DFT results

| compound | case | theory | remark | ETS(covered) − ETS(clean), both relative to the gas phase [eV] |
|---|---|---|---|---|
| dissociation of adsorbed H2 into 2 adsorbed H on Ru(10-15) precovered with 1.8 2,4-dimethylpentadienyl per nm² | 1.69 nm² cell, dmpd: 2,4-dimethylpentadienyl | rev-vdW-DF2 | this method missed its lab check on clean surfaces' barriers; the clean surface's cell may differ in width | -0.04 |